{"compound": "RbGeF2Cl", "space_group": "No. 11", "method": "DFT-PBEsol", "calculated widest gap near the Fermi level [eV]": 3.322, "calculated gap between filled and empty levels [eV]": 3.322}
{"compound": "V3Pd2", "space_group": "No. 139", "system": "neutral vanadium vacancy (Vac_V) (8-fold site), supercell of 25 atoms, under vanadium-rich conditions", "method": "SevenNet-0 (machine-learned potential)", "defect formation energy [eV]": 2.34}
{"compound": "Nb3Mo4", "space_group": "No. 160", "system": "neutral niobium vacancy (V_Nb) (site 3 of 3), supercell of 28 atoms", "method": "DFT-r2SCAN", "mean outward shift of the defect site's first shell of neighbours [Å]": -0.045, "largest shift of a host atom [Å]": 0.130}
{"compound": "Ga4AlAs5", "space_group": "No. 8", "system": "(0 1 0) face, 6.0 Å thick", "method": "DFT-r2SCAN", "surface energy [J/m2]": 0.79}
{"compound": "PtAgBi6", "space_group": "No. 148", "system": "neutral silver vacancy (V_Ag), supercell of 32 atoms", "method": "DFT-PBEsol", "density of states within about 0.4 eV of the Fermi level [states/eV per atom]": 0.511}
{"compound": "Ti4SbN2S", "space_group": "No. 187", "method": "DFT-r2SCAN", "density of states within about 0.4 eV of the Fermi level [states/eV per atom]": 0.466}
{"compound": "calcium nitride hydride (Ca2NH)", "space_group": "No. 227", "method": "WC", "calculated band gap [eV]": 1.63}
{"compound": "In2PAs", "space_group": "No. 156", "system": "neutral arsenic vacancy (V_As) (site 3 of 4), supercell of 48 atoms", "method": "DFT-HSE06", "remark": "doubtful", "calculated widest gap near the Fermi level [eV]": 0.261, "net spin moment of the cell [μB]": 1}
{"compound": "AgAu3Hg4S4", "space_group": "No. 2", "method": "DFT-r2SCAN", "hole mass (harmonic mean over directions) [m_e]": 0.391, "shear modulus (Hill average) [GPa]": 5.59, "Young's modulus (Hill average) [GPa]": 15.81, "Poisson's ratio (Hill average)": 0.414, "longitudinal speed of sound in a polycrystal [km/s]": 2.043, "transverse speed of sound in a polycrystal [km/s]": 0.784}
{"compound": "ScPd2In2", "space_group": "No. 164", "system": "(0001) face, 10.9 Å thick", "method": "DFT-r2SCAN", "mean distance to the nearest neighbour [Å]": 2.719, "distance between the film's outermost nuclei [Å]": 9.182, "shortest distance between two atoms [Å]": 2.693}
{"compound": "Al3BP2As2", "space_group": "No. 25", "system": "neutral boron vacancy (V_B), supercell of 72 atoms", "method": "AK13", "remark": "doubtful: the moment doesn't fit the electron count, so bands are partly filled on this k-mesh", "net spin moment of the cell [μB]": 2.263, "largest spin moment on one atom [μB]": 0.318}
{"compound": "LuSeO3F", "space_group": "No. 11", "system": "(0 1 0) face, 13.8 Å thick", "method": "HISS", "calculated band gap [eV]": 6.11}